At the DFT-HSE06 level, the Si-Zn pair (Si_Ga–Zn_Ga) in ZnGaInO4 (No. 10) (Ga and Zn ordered in rows, charge +1, spin 1/2, about C1 symmetry, nucleus: Ga with 5 O at 1.85 to 2.14 Å, 1.94 Å from the atom with the most spin) (remark: the isotropic part lacks core polarization) shows a gallium-69 hyperfine parameter along the principal axis of weakest coupling of -69.2 MHz, a ⁶⁹Ga principal hyperfine coupling constant (second largest in magnitude) of -71.1 MHz and a ⁶⁹Ga A-tensor eigenvalue of largest magnitude of -73.2 MHz.
According to DFT-HSE06, Na on Ga's site in wurtzite GaN (P63mc) (charge 0, spin 1, about Cs symmetry, nucleus: Ga with 4 N at 1.89 to 1.98 Å, 4.8 Å from the atom with the most spin, mean of 3 alike) (remark: the isotropic part lacks core polarization) has a gallium-69 hyperfine parameter along the principal axis of weakest coupling of -5.20 MHz, a ⁶⁹Ga principal hyperfine coupling constant (second largest in magnitude) of -6.04 MHz and a ⁶⁹Ga A-tensor eigenvalue of largest magnitude of -6.36 MHz.
At the DFT-HSE06 level, Mg on Ga's site in beta-Ga2O3 (C2/m) (charge +1, spin 1, on the Ga site with 6 O at a mean 2.00 Å, about C1 symmetry, nucleus: Ga with 4 O at 1.81 to 1.90 Å, 4.58 Å from the atom with the most spin) (remark: the isotropic part lacks core polarization) shows a gallium-69 hyperfine parameter along the principal axis of weakest coupling of -27.2 MHz, a ⁶⁹Ga principal hyperfine coupling constant (second largest in magnitude) of -27.5 MHz and a ⁶⁹Ga A-tensor eigenvalue of largest magnitude of -28.4 MHz.